DFT results

r2SCAN+rVV10 on rescaled rev-vdW-DF2 geometries run on substitutional Pd at a top-layer Si site of the Si-terminated PtSi(011) surface, axes chosen so that b < a < c (remark: the same calculation in rev-vdW-DF2 missed its lab check on pure metals) finished: substitutional formation energy E_form (Pd supplied by solid palladium, Si removed to solid silicon) = 0.79 eV, impurity segregation energy, E(this site) − E(same site type 5.1 Å deep) = -0.17 eV
PBEsol on HSE06 geometries run on A-La2O3, zirconium-hydrogen pair (Zr_La–H_i), charge +1, spin 1/2, about C1 symmetry, nucleus: H with 1 O at 1.02 Å, 1 Zr at 2.42 Å and 3 La at 2.69 to 2.91 Å, part of the defect and with the most spin (remark: this charge is never the stable one) finished: isotropic component of the ¹H hyperfine tensor = 27.9 MHz, T(¹H) (A∥ = A_iso + 2T) = 23.7 MHz, atomic spin population (Voronoi partitioning) = 0.315 electrons
RPBE run on ruthenium impurity diffusion along the Σ7 [-111](321) STGB of FCC rhodium (remark: the same calculation in r2SCAN missed its lab check) finished: substitutional Ru energy relative to the most stable Ru site there = 0.00 eV, E(Ru_Rh + V_Rh pair) − E(most stable Ru state there) = 0.90 eV, energy penalty for Ru as an interstitial or interstitialcy relative to its most stable state there = 1.47 eV
HISS run on interstitial O near the polar-face SiO2/4H-SiC interfaces, model 3, 1.0 Å past interface 1 into amorphous SiO2 on the 4H-SiC(0001) Si face, bonds to 2 Si when charged 0, to 2 Si when charged -2 (remark: one site in one model; a metastable level in HSE06; its rebonding leaves an atom further out short of a bond; the defect moves or rebonds away from this site; the same calculation in HSE06 missed its lab check) finished: thermodynamic transition level ε(-1/-2) relative to the 4H-SiC valence band maximum = 3.55 eV
DFT-HSE06 run on cassiterite (SnO2), aluminum-aluminum pair (AlSn–AlSn), global-minimum configuration found for each charge state (remark: the supercell may bias an open shell's anisotropy; not checked against measurements) finished: dΔE_f/dε for (001) in-plane biaxial strain (positive in tension), q = -1, εF = 0 at the VBM = 148 meV/%, strain derivative of the defect formation energy under uniaxial tension along [100], charge state -1, Fermi level at the VBM = 31 meV/%
r2SCAN on HSE06 geometries run on MgO in Fm-3m, Tc on Mg's site, charge +3, spin 1, about D4h symmetry, nucleus: O with 6 Mg at 2.08 to 2.14 Å, 3.6 Å from the atom with the most spin, mean of 8 alike (remark: in a test radical the isotropic part was over 25% off the all-electron value) finished: isotropic ¹⁷O hyperfine constant A_iso = -0.26 MHz, anisotropic ¹⁷O hyperfine coupling constant b (A∥ = a + 2b) = 0.25 MHz
RPBE//rev-vdW-DF2 run on adsorbed H2 on Mo(321) with preadsorbed I at 6.3 atoms/nm², surface cell area 1.11 nm² (remark: a rough estimate, and no saddle) finished: E_pen through the adlayer (relative to the gas phase) = 0.68 eV
harmonic transition-state theory on optB88-vdW//rev-vdW-DF2 run on Langmuir–Hinshelwood step cyclo[C(CH2CH3)(O)CHCCHCH](a) + O(a) → cyclo[C(CH2CH3)(O)CHCCCH](a) + OH(a) over Ir(100) (remark: the same calculation in rev-vdW-DF2 missed its lab check on barriers) finished: log10 of the site-normalized forward rate constant in s⁻¹ at unit coverages, 200 °C = 1.0, log10 of the site-normalized forward rate constant in s⁻¹ at unit coverages, 300 °C = 3.1, log10 of the site-normalized forward rate constant in s⁻¹ at unit coverages, 400 °C = 4.6, log10 of the reverse rate constant in s⁻¹ at 300 °C, per site at unit coverages = 2.4
DFT-r2SCAN run on single interstitial Re atom in a-Ta50N32O18, inserted into the largest voids, then relaxed, average over sites (remark: a learned potential made the glass) finished: Re Bader charge in the transition state for the lowest-barrier migration hop = 0.07 e, volume of the Bader basin of Re at the easiest hop's saddle = 18.8 Å^3, Re magnetic moment at the saddle point of the easiest hop = 0 Bohr magnetons, Re nearest-neighbor distance in the transition state of the easiest hop = 2.06 Å
r2SCAN with a full core hole run on amorphous indium gallium zinc oxide with an atomic ratio of In:Ga:Zn = 1:3:2, O atom (of those within 4 Å) whose 1s level changes most at an O vacancy (charge +2) (remark: such values missed their lab check; a learned potential made the glass; some sites include a lasting rearrangement of the glass) finished: O K-edge absorption onset averaged over the 5 sites bonded to 1 In and 2 Ga (0.25 Mb threshold, 1 eV broadening, calibrated to the measured ZnO peak) = 532.06 eV, photon energy at which the O K-edge absorption cross-section rises to 0.25 Mb (mean of the 6 sites where the absorber is bonded to 1 In, 2 Ga and 1 Zn, 1 eV broadening, calibrated on the experimental ZnO peak) = 532.36 eV, photon energy at which the O K-edge absorption cross-section rises to 0.25 Mb (mean of the 3 sites where the absorber is bonded to 1 In, 1 Ga and 1 Zn, 1 eV broadening, calibrated on the experimental ZnO peak) = 531.63 eV, photon energy at which the O K-edge absorption cross-section rises to 0.25 Mb (mean of the 3 sites where the absorber is bonded to 1 In, 1 Ga and 2 Zn, 1 eV broadening, calibrated on the experimental ZnO peak) = 532.31 eV, normalized first moment of the O K-edge absorption spectrum over 528–548 eV (1 eV broadening, calibrated to the measured ZnO peak, 33-site average) = 538.55 eV, O K-edge XANES centroid energy (min. of 33 sites, range 528–548 eV, broadening 1 eV, calibrated to the expt. ZnO peak) = 538.11 eV
DFT-PBEsol run on InP, arsenic-vacancy pair (AsP–VP), in the lowest-energy configuration along its migration path (remark: a rival form or path lies close; the same calculation in r2SCAN missed its lab check) finished: relaxation volume for q = -1, EF at the VBM = -22.4 Å^3, relaxation volume in charge state -1 with the Fermi level at the conduction band minimum = -35.3 Å^3
r2SCAN on HSE06 geometries run on α-quartz SiO2, cadmium at the silicon position (CdSi), charge +1, spin 3/2, about C1 symmetry, nucleus: Si with 4 O at 1.59 to 1.67 Å, 4.01 Å from the atom with the most spin (remark: a lower, rearranged state exists; the isotropic part lacks core polarization) finished: Fermi-contact hyperfine coupling a for silicon-29 = 12.8 MHz, axial spin-dipolar term b of the ²⁹Si A-tensor (A∥ = a_iso + 2b) = -0.33 MHz